Calculated properties

With r2SCAN+SOC, we obtain for monoclinic ordered Ta₀.₆Nb₀.₄W(110) (space group P2/m) (film thickness 7.1 Å) a work function of 4.0 eV.